Calculated properties

1. rhombohedral In2Ga2AlAs5 in #160, R3m site ordering, fraction of unlike pairs = 21%: MACE-MPA-0 (machine-learned potential) energy relative to the R3m order with 43% unlike pairs 0.159 meV/atom